DFT results

- BeHg3SeTe3 (R3m): PET-OMat-S (machine-learned potential) lowest q = 0 optical phonon frequency ν_opt (minus sign if imaginary) 16.62 cm^-1
- ScRbO2 (P6_3/mmc), +2% uniaxial strain parallel to [1-100]: r²SCAN lowest q = 0 optical phonon frequency ν_opt (minus sign if imaginary) 69.24 cm^-1, ε∞ (isotropic average) 3.764, directionally averaged long-wavelength refractive index 1.940
- PdEuGe3 (I4mm): r²SCAN lowest q = 0 optical phonon frequency ν_opt (minus sign if imaginary) 82.74 cm^-1
- Ga2Co (P4/mmm): GGA-PBEsol lowest q = 0 optical phonon frequency ν_opt (minus sign if imaginary) 123.0 cm^-1, basal-plane resistivity due to electron-phonon scattering at room temperature 7.655 μΩ cm, e-ph resistivity at room temperature (I ∥ c) 17.10 μΩ cm, λ 0.346, electron mean free path (EMFP) at room temperature 11.79 nm